Simulation summary

[r2SCAN] ZrO2, sheet: electron affinity (EA) = 3.2 eV
[r2SCAN] WTeO6, isolated sheet (remark: doubtful): electron affinity (EA) = 8.6 eV
[LAK] B2NSb, isolated sheet, in-plane εxx = εyy = +0.75%: electron affinity (EA) = 4.2 eV
[PBEsol] ZrS2, sheet: electron affinity (EA) = 5.3 eV
[HSE06] WMo2S6, isolated sheet, in-plane εxx = εyy = +1.5%: electron affinity (EA) = 4.4 eV
[rSCAN] hafnium disulphide (HfS2), isolated sheet: electron affinity (EA) = 5.1 eV
[sX-LDA] GeBiSbTe4, isolated sheet (remark: doubtful): electron affinity (EA) = 5.2 eV
[LDA] Pb2SSe, isolated sheet (remark: doubtful): electron affinity (EA) = 3.3 eV
[PBEsol] InGaSSe, sheet: electron affinity (EA) = 3.7 eV
[r2SCAN] yttrium(III) iodide (YI3), isolated sheet, in the unit cell of NpI3: electron affinity (EA) = 3.6 eV
[WC] WSeTe, sheet (remark: doubtful): electron affinity (EA) = 3.2 eV
[PBEsol] indium monosulfide (InS), isolated sheet: electron affinity (EA) = 4.5 eV
[r2SCAN] vanadium(III) chloride (VCl3), isolated sheet: electron affinity (EA) = 6.1 eV
[HSE06+D3(BJ)] Ga4TeSeS2, isolated sheet, uniaxial ε = +0.75% along the shortest lattice translation (remark: doubtful): electron affinity (EA) = 3.7 eV
[PBEsol+D3(BJ)] indium monoselenide (InSe), isolated sheet, uniaxial ε = +1.6% along the shortest lattice translation: electron affinity (EA) = 4.3 eV
[PBEsol] indium(III) chloride (InCl3), isolated sheet: electron affinity (EA) = 4.2 eV